DFT results

According to DFT (PBE), an isolated sheet of Bi₂OSe₂ has a calculated band gap of 1.04 eV.
At the DFT (r2SCAN) level, orthorhombic WPdSi in No. 62 shows a density of states within about 0.4 eV of the Fermi level of 0.473 states/eV per atom.